Computed values

crystal; space group; case; theory; remark; result
GaS₃Y; Ama2, #40; -; r2SCAN+rVV10; -; "vertical distance between the top and bottom atoms of a layer 7.46 Å; layer-to-layer distance in the crystal 10.36 Å; closest interlayer contact distance 3.53 Å"
FO₅SeSrV; Pbca, #61; chlorine substitutional on oxygen (Cl(O)), site 8c at 0.13 0.61 0.39; r2SCAN with HSE06 band edges; -; "no. of unpaired e⁻ (charge +1) 0.00; no. of unpaired e⁻ (charge 0) 1; no. of unpaired e⁻ (charge -1) 0.00"
NO₆Ta₃; Cm, #8; (010)-oriented surface, terminated by NO6Ta3 over NO6Ta3, from the bulk band edges; HSE; -; electron affinity 4.24 eV
2H-aluminium nitride; -; silicon–zinc complex (SiAl–ZnAl); HSE; -; "binding energy for Fermi level at the valence band maximum (isolated defects minus complex) 0.05 eV; binding energy for Fermi level in the middle of the gap (isolated defects minus complex) 0.65 eV; binding energy for Fermi level at the conduction band minimum (isolated defects minus complex) 0.53 eV; binding energy for neutral defects (isolated defects minus complex) 5.35 eV"
BaCu2SnSeS3; P1; (110) surface, ending in S over S and Cu, from the bulk band edges; r2SCAN+rVV10; -; ionisation energy 5.36 eV
diamond-cubic elemental silicon; Fd3̄m, #227; V(Si)-mediated In(Si) diffusion, charge state -1; HSE; In r2SCAN, at the lowest form, the triplet lies only +0.02 eV from the closed shell before it relaxes, and it has a path only in the smaller cell; three-dimensional migration energy 2.27 eV
FeSnF4; P-1; (100) surface, ending in half a plane of Fe over F, from the bulk band edges; r2SCAN+U; -; ionisation energy 5.16 eV
LaO₆PdSb; P312, #149; hydrogen interstitial defect (Hᵢ); r2SCAN with HSE06 band edges; -; emission FWHM at 300 K for hole capture in charge state 0 0.62 eV
Ni₂O₁₄P₄Si; C2/c, #15; (001)-oriented surface, terminated by O over O and P, from the bulk band edges; r2SCAN+U; -; electron affinity 5.18 eV
LiSrBO3; P21/c; (010) surface, ending in O over Li, from the bulk band edges; HSE; -; ionisation energy 6.56 eV
Cu2O; Pn-3m; vacancy of O next to interstitial H; HSE; the atom fills the vacancy; "binding energy for Fermi level at the valence band maximum (isolated defects minus complex) 1.00 eV; binding energy for Fermi level in the middle of the gap (isolated defects minus complex) 0.68 eV"
caesium tetrabromozincate; Pnma, #62; (100)-oriented surface, terminated by Cs over 2 Br, Br, Zn and Cs, from the bulk band edges; r2SCAN+rVV10; -; electron affinity 2.11 eV